Mn₃P in Cmcm, orthorhombic, under uniaxial strain of -2.4% in the [010] direction by MACE-MPA-0 (machine-learned potential) => strain energy 4.938 meV/atom, uniaxial stress (tension positive) -5.655 GPa
C₆H₈O₄ in P1, triclinic, pressure: 4 GPa by r2SCAN+D3(BJ) (remark: doubtful) => direction-averaged hole mass mh (harmonic mean) 4.289 m_0
NaAg3HfTe4 in P-43m, +2.4% uniaxial strain along [001], other dimensions held by AK13 => direction-averaged hole mass mh (harmonic mean) 0.776 m_0
TaSnTiS₆ in R3, rhombohedral, biaxial ε∥ = -0.8%, (0001) plane by rVV10 => DOS within ~0.2 eV of EF 0.222 states/eV per atom, strain energy 1.290 meV/atom, mean in-plane normal stress in the tension-positive convention -1.183 GPa
PtTi₄Se₁₀ in P3̄m1, trigonal by r2SCAN+D3(BJ) => V/N 21.9 Å3/atom
Sn₃Gd in Pm3̄m, cubic by r2SCAN (remark: not the ground state) => single-crystal elastic constant C44 29.23 GPa, largest local spin magnetic moment μ_spin 6.775 Bohr magnetons, ν (Hill average) 0.377, longitudinal wave velocity of the polycrystalline aggregate 3.227 km s⁻¹, S-wave velocity of the polycrystalline material 1.435 km s⁻¹, Debye temperature ΘD from the average sound velocity 162.7 K
Au₅Ba in P6/mmm, hexagonal by MACE-MPA-0 (machine-learned potential) (remark: without LO-TO splitting) => highest optical phonon frequency at Γ 126 cm^-1
GaNi₅P in P4/mmm, tetragonal, biaxial ε∥ = +0.8%, (100) plane by HSE12 => DOS within ~0.2 eV of EF 0.086 states/eV per atom, strain energy 1.412 meV/atom, mean in-plane normal stress in the tension-positive convention 2.342 GPa
MnSrCl₄ in P2/m, monoclinic, at the lattice parameters of CaMnCl₄ by M11 => computed E_gap 10.40 eV
Ti2RuSi2 in P4/mbm, -2.4% uniaxial strain along [100], other dimensions held by revTPSS => computed E_gap 0.00 eV
CaRb₂Cl₂Br₂ in I4/mmm, tetragonal by r2SCAN => lowest zone-center optical phonon frequency (negative if imaginary) 40.39 cm^-1
RuPt₂CoFe₆ in P4mm, tetragonal by PBEsol => net magnetization 1.70 μB/atom
NiTiGe in P4/nmm, tetragonal by PBEsol => V/N 13.7 Å3/atom
PtSnVS₆ in P3m1, trigonal by r2SCAN+rVV10 => V/N 19.9 Å3/atom
La₂MgSiO₆ in R3̄, rhombohedral by WC => computed E_gap 3.99 eV
In₅N₄As in R3m, rhombohedral by PBEsol => V/N 17.6 Å3/atom
ZnK₂Se₂ in Ibam, orthorhombic by PET-OMat-S (machine-learned potential) => bulk modulus 21 GPa
NiAg₂GeSe₄ in I4̄, tetragonal, ferromagnetic by r2SCAN => DOS within ~0.4 eV of EF 0.458 states/eV per atom, spin polarization near EF -46.42 %, largest local spin magnetic moment μ_spin 1.023 Bohr magnetons
CoIrNi2Si4 in Pmm2 by LDA => DOS within ~0.2 eV of EF 0.370 states/eV per atom, largest local spin magnetic moment μ_spin 0.076 Bohr magnetons
PtNbSe₂Te₂ in P3̄m1, trigonal by rev-vdW-DF2 => DOS within ~0.2 eV of EF 0.477 states/eV per atom
Zn₂Rh₄TiMg in P4/mmm, tetragonal, sheared by +1.2% between the [100] and [001] axes by PET-OMAD-S (machine-learned potential) => strain energy 0.607 meV/atom, σ_shear 1.185 GPa
Zr₂N₂Te in P3̄m1, trigonal, uniaxial [112̄0] strain of +1.5%, laterally clamped by r2SCAN-L => DOS within ~0.2 eV of EF 0.115 states/eV per atom
Pd₆RhW in P4/mmm, tetragonal by HSE12 => computed E_gap 0.00 eV
2H-tantalum disulphide by r2SCAN+D3(BJ) => average nearest-neighbor distance 2.467 Å, lattice constant a 3.321 Å, shortest interatomic distance involving Ta 2.467 Å [measured: a = 3.31, c = 12.1 Å (hexagonal, two-layer)]
Cs₂SiCl₅Br in I4mm, tetragonal by PET-MAD-S 1.6 (machine-learned potential) (remark: without LO-TO splitting) => highest optical phonon frequency at Γ 407 cm^-1
SnHfSr₂Se₆ in P4mm, tetragonal by SCAN => DOS within ~0.2 eV of EF 0.391 states/eV per atom
ZrPtS4 in P2/m, -1% biaxial strain in the (100) plane by rev-vdW-DF2 => computed smallest valence-to-conduction band gap at the same k-point 0.789 eV
Al₂TeS₄ in C2/m, monoclinic by LDA => effective mass of electrons 0.38 m_0
CCl₃F₃Si in C2/m, monoclinic by r2SCAN+D3(BJ) (remark: doubtful) => effective mass of electrons 2.13 m_0
Cu2Al3 in P-3m1, +0.8% biaxial strain in the (10-10) plane by PBEsol => V/N 14.7 Å3/atom
RuPdSb in F-43m by AM05 => V/N 18.1 Å3/atom
Ni₃Co₃Ru in R3m, rhombohedral by SevenNet-0 (machine-learned potential) => V/N 11.4 Å3/atom